Calculated properties

| formula | method | remark | migration barrier of the pair of substitutional Si and a vacancy on W sites [eV] |
|---|---|---|---|
| Si diffusion in bulk W | RPBE | the same calculation in r2SCAN missed its lab check | 1.79 |